Within LAK on r2SCAN geometries, an O atom (bonded to 1 Ga and 2 Zn at 1.81 to 1.97 Å) in non-crystalline Ga-Zn oxide of metal composition Ga:Zn = 1:2 (quenched sample no. 4, free of defects) (remark: such values missed their lab check; a learned potential made the glass) is found to have a nuclear quadrupole coupling constant C_Q of ¹⁷O of 4.77 MHz. Within optB88-vdW//rev-vdW-DF2, CH3CCH* dissociation to CH2CCH* + H* on the HfN(100) surface exposing both Hf and N (remark: the same calculation in rev-vdW-DF2 missed its lab check) is found to have an energy barrier for the surface reaction from the adsorbed initial state of 1.14 eV and an apparent activation energy relative to the gas-phase reactant of -0.70 eV.